| crystal | space group | method | result |
|---|---|---|---|
| Sc<sub>4</sub>Ir<sub>2</sub>CuZn | #166 | r²SCAN | electrons per atom (filled shells, Zn 3d) 9.9; band centre from the Fermi level (filled shells, Zn 3d) -7.54 eV |
| Cr(HSeO<sub>3</sub>)(SeO<sub>3</sub>)·2H<sub>2</sub>O | #7 | r2SCAN+U+rVV10 | electrons per atom (filled shells, Cr 3d) 4.0; band centre from the valence band top (filled shells, Cr 3d) -2.30 eV; electrons per atom (filled shells, H 1s) 0.4; band centre from the valence band top (filled shells, H 1s) -7.84 eV; electrons per atom (filled shells, Se 4p) 2.1; band centre from the valence band top (filled shells, Se 4p) -5.47 eV |
| CaPt<sub>3</sub>Ge<sub>2</sub> | #191 | r²SCAN | electrons per atom (filled shells, Pt 5d) 9.0; band centre from the Fermi level (filled shells, Pt 5d) -4.03 eV; electrons per atom (filled shells, Ge 4s) 1.5; band centre from the Fermi level (filled shells, Ge 4s) -9.85 eV; electrons per atom (filled shells, Ge 4p) 3.0; band centre from the Fermi level (filled shells, Ge 4p) -4.71 eV |
| Sr<sub>2</sub>Zn<sub>2</sub>Sb<sub>2</sub>O | #194 | r²SCAN | electrons per atom (filled shells, Zn 3d) 10; band centre from the valence band top (filled shells, Zn 3d) -7.38 eV; electrons per atom (filled shells, Sb 5s) 1.8; band centre from the valence band top (filled shells, Sb 5s) -9.40 eV; electrons per atom (filled shells, Sb 5p) 4.8; band centre from the valence band top (filled shells, Sb 5p) -2.28 eV |
| Sc<sub>4</sub>ZnIn<sub>3</sub> | #123 | r²SCAN | electrons per atom (filled shells, Sc 3d) 2.0; band centre from the Fermi level (filled shells, Sc 3d) -1.58 eV; electrons per atom (filled shells, Zn 3d) 9.9; band centre from the Fermi level (filled shells, Zn 3d) -7.45 eV; electrons per atom (filled shells, In 5s) 1.2; band centre from the Fermi level (filled shells, In 5s) -6.00 eV |
| LaIrPdGa<sub>2</sub> | #129 | r²SCAN | electrons per atom (filled shells, La 5d) 2.0; band centre from the Fermi level (filled shells, La 5d) -2.78 eV; electrons per atom (filled shells, La 4f) 0.2; band centre from the Fermi level (filled shells, La 4f) -1.91 eV; electrons per atom (filled shells, Ir 5d) 8.1; band centre from the Fermi level (filled shells, Ir 5d) -2.57 eV |
| NiGe<sub>4</sub> | #123 | r2SCAN+rVV10 | electrons per atom (filled shells, Ni 3d) 8.8; band centre from the Fermi level (filled shells, Ni 3d) -2.85 eV; electrons per atom (filled shells, Ge 4s) 1.5; band centre from the Fermi level (filled shells, Ge 4s) -8.79 eV; electrons per atom (filled shells, Ge 4p) 2.6; band centre from the Fermi level (filled shells, Ge 4p) -4.33 eV |
| HfTi<sub>2</sub> | #189 | r²SCAN | electrons per atom (filled shells, Hf 5d) 3.2; band centre from the Fermi level (filled shells, Hf 5d) -1.76 eV; electrons per atom (filled shells, Ti 3d) 2.9; band centre from the Fermi level (filled shells, Ti 3d) -1.35 eV |
| NiRh4CuAl2 | P4/mmm | r²SCAN | electrons per atom (filled shells, Ni 3d) 8.6; band centre from the Fermi level (filled shells, Ni 3d) -2.47 eV; electrons per atom (filled shells, Rh 4d) 8.5; band centre from the Fermi level (filled shells, Rh 4d) -2.64 eV; electrons per atom (filled shells, Cu 3d) 9.7; band centre from the Fermi level (filled shells, Cu 3d) -2.38 eV |
| Zr4CuGa3 | Pmm2 | r²SCAN | electrons per atom (filled shells, Zr 4d) 3.0; band centre from the Fermi level (filled shells, Zr 4d) -1.48 eV; electrons per atom (filled shells, Cu 3d) 9.6; band centre from the Fermi level (filled shells, Cu 3d) -3.39 eV; electrons per atom (filled shells, Ga 4s) 1.1; band centre from the Fermi level (filled shells, Ga 4s) -6.57 eV |
| Ni<sub>4</sub>RhCu<sub>7</sub> | #2 | r²SCAN | electrons per atom (filled shells, Ni 3d) 8.9; band centre from the Fermi level (filled shells, Ni 3d) -1.67 eV; electrons per atom (filled shells, Rh 4d) 8.6; band centre from the Fermi level (filled shells, Rh 4d) -2.49 eV; electrons per atom (filled shells, Cu 3d) 9.8; band centre from the Fermi level (filled shells, Cu 3d) -2.91 eV |
| Zr<sub>5</sub>PtGa<sub>2</sub> | #140 | r²SCAN | electrons per atom (filled shells, Ga 4p) 2.5; band centre from the Fermi level (filled shells, Ga 4p) -2.19 eV |
| VFeNiSi | F-43m | r²SCAN | electrons per atom (filled shells, Si 3p) 3.3; band centre from the Fermi level (filled shells, Si 3p) -4.95 eV |
| Ca<sub>2</sub>Rh<sub>2</sub>As | #43 | r²SCAN | electrons per atom (filled shells, Rh 4d) 8.7; band centre from the Fermi level (filled shells, Rh 4d) -2.03 eV; electrons per atom (filled shells, As 4s) 1.6; band centre from the Fermi level (filled shells, As 4s) -11.71 eV; electrons per atom (filled shells, As 4p) 3.9; band centre from the Fermi level (filled shells, As 4p) -3.85 eV |
| KBr<sub>2</sub>Cl<sub>6</sub> | #15 | r2SCAN+rVV10 | electrons per atom (filled shells, K 3p) 6.0; band centre from the Fermi level (filled shells, K 3p) -11.87 eV; electrons per atom (filled shells, Br 4p) 4.7; band centre from the Fermi level (filled shells, Br 4p) -2.63 eV; electrons per atom (filled shells, Cl 3p) 5.2; band centre from the Fermi level (filled shells, Cl 3p) -2.17 eV |
| BiInO<sub>4</sub> | #65 | r²SCAN | electrons per atom (filled shells, In 5p) 0.7; band centre from the Fermi level (filled shells, In 5p) -2.97 eV; electrons per atom (filled shells, O 2p) 4.9; band centre from the Fermi level (filled shells, O 2p) -2.04 eV |
| Cs<sub>2</sub>Li<sub>2</sub>SiTe<sub>4</sub> | #2 | r2SCAN+rVV10 | electrons per atom (filled shells, Cs 5p) 6.0; band centre from the valence band top (filled shells, Cs 5p) -8.38 eV; electrons per atom (filled shells, Si 3p) 2.5; electrons per atom (filled shells, Te 5s) 1.8; band centre from the valence band top (filled shells, Te 5s) -10.17 eV; electrons per atom (filled shells, Te 5p) 4.8 |
| KCuTiSe3 | P21/m | r²SCAN | electrons per atom (filled shells, K 3p) 6.0; band centre from the valence band top (filled shells, K 3p) -14.48 eV; electrons per atom (filled shells, Cu 3d) 9.7; band centre from the valence band top (filled shells, Cu 3d) -2.66 eV; electrons per atom (filled shells, Ti 3d) 2.6; band centre from the valence band top (filled shells, Ti 3d) -2.92 eV |
| CaRuSi | #129 | r²SCAN | electrons per atom (filled shells, Ru 4d) 7.7; band centre from the Fermi level (filled shells, Ru 4d) -2.41 eV; electrons per atom (filled shells, Si 3p) 3.1; band centre from the Fermi level (filled shells, Si 3p) -3.11 eV |
| Cs<sub>3</sub>Ce<sub>2</sub>PuSe<sub>6</sub> | #12 | r2SCAN+rVV10 | electrons per atom (filled shells, Pu 5f) 5.3; band centre from the valence band top (filled shells, Pu 5f) -1.12 eV; electrons per atom (filled shells, Se 4p) 4.8; band centre from the valence band top (filled shells, Se 4p) -2.65 eV |
| MnIn<sub>2</sub>F<sub>5</sub> | #60 | r2SCAN+U | electrons per atom (filled shells, Mn 3d) 5.1; band centre from the Fermi level (filled shells, Mn 3d) -4.20 eV; electrons per atom (filled shells, In 5s) 1.2; band centre from the Fermi level (filled shells, In 5s) -4.08 eV; electrons per atom (filled shells, In 5p) 0.7; band centre from the Fermi level (filled shells, In 5p) -5.34 eV |
| Zr<sub>2</sub>Ni<sub>2</sub>Pd<sub>2</sub>InAl | #115 | r²SCAN | electrons per atom (filled shells, In 5s) 1.1; band centre from the Fermi level (filled shells, In 5s) -6.56 eV; electrons per atom (filled shells, In 5p) 2.5; band centre from the Fermi level (filled shells, In 5p) -3.07 eV; electrons per atom (filled shells, Al 3p) 2.5; band centre from the Fermi level (filled shells, Al 3p) -3.18 eV |
| AlSnO(BO<sub>3</sub>) | #62 | r²SCAN | electrons per atom (filled shells, B 2p) 1.1; band centre from the valence band top (filled shells, B 2p) -6.31 eV; electrons per atom (filled shells, O 2p) 5.0; band centre from the valence band top (filled shells, O 2p) -4.61 eV |
| CeTiGe | #139 | r²SCAN | electrons per atom (filled shells, Ce 5d) 2.3; band centre from the Fermi level (filled shells, Ce 5d) -1.78 eV; electrons per atom (filled shells, Ce 4f) 1.1; band centre from the Fermi level (filled shells, Ce 4f) -0.39 eV; electrons per atom (filled shells, Ti 3d) 2.8; band centre from the Fermi level (filled shells, Ti 3d) -1.38 eV |